Calculations on the (11-20) facet of AuAg2In in P-3m1, No. 164 (9.1 Å film) with GGA-PBEsol yield an E_surf of 0.72 J m-2.